Simulation summary

Q: What does DFT-HSE06 give for a neutral Sb vacancy (site 5 of 5) in InGa5AsSb5 (P3m1) (36-atom cell)?
A: The calculated E_gap (HOMO-LUMO) is 0.000 eV.